DFT results

Sr2SiO4 in I4/mmm by PET-OMat-S (machine-learned potential) → cell volume per atom 12.3 Å3/atom
Hf5S in No. 12 by MACE-MPA-0 (machine-learned potential) → lowest Γ-point phonon frequency excluding acoustic modes (imaginary reported as negative) -51.04 cm-1
Li4SSe in P4/mmm by r2SCAN → calculated E_gap 3.43 eV
TiMoRuPt in No. 40 by HSEsol+SOC → density of states N(E) averaged over approximately EF ± 0.2 eV 0.603 states/eV per atom